Calculations on Zn substituting for Mg (site 1 of 2) in Mg3Pt12Au (P4/mmm) (1 in 6) with GGA-PBEsol yield a D(E) averaged from about 0.4 eV below to about 0.4 eV above EF of 0.796 states/eV per atom.

With HSE, we obtain for trigonal AgAuIn3PdY3 (No. 143) a D(E) averaged from about 0.4 eV below to about 0.4 eV above EF of 0.366 states/eV per atom.

Calculations on Zr_Y in tetragonal AgCCrY2 (No. 123) (1 of 12 replaced) with MS1 yield a D(E) averaged from about 0.4 eV below to about 0.4 eV above EF of 0.456 states/eV per atom, a spin polarisation near the Fermi level of -10.19 %, a net spin magnetization integrated over the cell of 15.32 Bohr magnetons and a largest on-site spin moment of 2.887 Bohr magnetons.

Calculations on μ-phase Ni7Ta6 with HSE yield a D(E) averaged from about 0.4 eV below to about 0.4 eV above EF of 0.746 states/eV per atom.

Calculations on rhombohedral CGe6Si (No. 160) with HSE yield a D(E) averaged from about 0.4 eV below to about 0.4 eV above EF of 0.050 states/eV per atom.

With mTASK, we obtain for USiSe (I4/mmm) a D(E) averaged from about 0.4 eV below to about 0.4 eV above EF of 0.922 states/eV per atom, a spin polarisation near the Fermi level of 77.68 % and a largest on-site spin moment of 2.112 Bohr magnetons.

With vdW-DF-C09, we obtain for neutral Zn_Cu (14-fold site) in tetragonal Cu3TaZn2 (No. 123) (cell size N_atoms = 24) a D(E) averaged from about 0.4 eV below to about 0.4 eV above EF of 0.391 states/eV per atom.

With GGA-PBEsol, we obtain for B_C (site 2 of 2) in orthorhombic C3OTi4 (No. 65) (1 of 12 replaced) a D(E) averaged from about 0.4 eV below to about 0.4 eV above EF of 0.314 states/eV per atom.

Calculations on a neutral N interstitial in La3Sb (Pm-3m) (32-atom cell) with HISS yield a D(E) averaged from about 0.4 eV below to about 0.4 eV above EF of 0.919 states/eV per atom.

With HSE, we obtain for neutral V_Sb in tetragonal AgAu7Ga2Sb2 (No. 139) (cell size N_atoms = 24) a D(E) averaged from about 0.4 eV below to about 0.4 eV above EF of 0.314 states/eV per atom.

With GGA-PBEsol, we obtain for orthorhombic Ag6Al6LaY2 (No. 69) a D(E) averaged from about 0.4 eV below to about 0.4 eV above EF of 0.524 states/eV per atom and a mixing energy relative to YAg2Al2 and LaAg2Al2 in the I4/mmm structure of 0.295 meV atom⁻¹.

Calculations on neutral V_Y in trigonal Mg3Pd2PtY3 (No. 157) (cell size N_atoms = 54) with r²SCAN yield a D(E) averaged from about 0.4 eV below to about 0.4 eV above EF of 0.645 states/eV per atom.

With r²SCAN, we obtain for Hf_Y (next to 4 Al and 4 Zn) in tetragonal Al3Y4Zn (No. 123) (Hf doping level: 6.25%) a D(E) averaged from about 0.4 eV below to about 0.4 eV above EF of 0.559 states/eV per atom.

With r2SCAN+rVV10, we obtain for Sn substituting for Ga in Ti2GaN (P63/mmc) (1 in 8) a D(E) averaged from about 0.4 eV below to about 0.4 eV above EF of 0.421 states/eV per atom.

With r2SCAN+D3(BJ), we obtain for neutral V_Al (8-fold site) in trigonal Al3Cu2Rh (No. 164) (cell size N_atoms = 36) a D(E) averaged from about 0.4 eV below to about 0.4 eV above EF of 0.248 states/eV per atom.

With HISS, we obtain for a neutral Cu-on-Mg antisite (next to 1 Cu, 12 Mg and 1 Y) in Mg11YCu (C2/m) (52-atom cell) a D(E) averaged from about 0.4 eV below to about 0.4 eV above EF of 0.409 states/eV per atom.

Calculations on neutral V_Au (next to 2 Si) in orthorhombic Au3Ba2Si (No. 25) (cell size N_atoms = 24) with r²SCAN yield a D(E) averaged from about 0.4 eV below to about 0.4 eV above EF of 0.550 states/eV per atom.

With HSE, we obtain for orthorhombic Al2PtSiSr (No. 42) a D(E) averaged from about 0.4 eV below to about 0.4 eV above EF of 0.279 states/eV per atom.

With HSE, we obtain for cubic Cu6NbO8 (No. 225) a D(E) averaged from about 0.4 eV below to about 0.4 eV above EF of 0.266 states/eV per atom.

With GGA-PBEsol, we obtain for Be substituting for Ga in Cr2GaC MAX phase (P63/mmc) (1 in 8) a D(E) averaged from about 0.4 eV below to about 0.4 eV above EF of 0.844 states/eV per atom.

With r²SCAN, we obtain for neutral V_Sn in rhombohedral NSnY2 (No. 166) (cell size N_atoms = 28) a D(E) averaged from about 0.4 eV below to about 0.4 eV above EF of 0.387 states/eV per atom.

With GGA-PBEsol, we obtain for neutral H_i in rhombohedral CoLa6PtRh2 (No. 146) (cell size N_atoms = 30) a D(E) averaged from about 0.4 eV below to about 0.4 eV above EF of 0.724 states/eV per atom.

With GGA-PBEsol, we obtain for Sb substituting for Se (site 5 of 8) in Pt5Se8Te2 (P3m1) (1 in 24) a D(E) averaged from about 0.4 eV below to about 0.4 eV above EF of 0.312 states/eV per atom.

Calculations on Cd_Zn in rhombohedral FeO3Zn (No. 148) (1 of 8 replaced) with HSE (remark: doubtful: the cell isn't fully relaxed) yield a D(E) averaged from about 0.4 eV below to about 0.4 eV above EF of 0.000 states/eV per atom, a net spin magnetization integrated over the cell of 32 Bohr magnetons and a largest on-site spin moment of 4.131 Bohr magnetons.